With GGA-PBEsol, we obtain for Pb2CdSn3Se6 (C2/m) an incompressibility of 53 GPa. Calculations on ZrRu4Al3 (P4/mmm) with HSE yield an incompressibility of 214 GPa.